Calculated properties

Compound, Space group, Functional, Remark, Result
HfNiGe, #216, PBEsol, doubtful, "average high-frequency dielectric constant 19.64; isotropic average of the lattice thermal conductivity tensor at 300 K 19.12 W m-1 K-1; mean phonon thermal conductivity κ_ph at 300 K, excluding phonon-isotope scattering 19.91 W m-1 K-1; directionally averaged long-wavelength refractive index 4.432"
Cs2SnBr2Cl4, I4/mmm, r2SCAN, doubtful: the cell and its end members may not have kept one structure, "energy of mixing ΔE_mix (reference states: Cs2SnCl6 and Cs2SnBr6, both in space group Fm-3m) 3.671 meV/atom"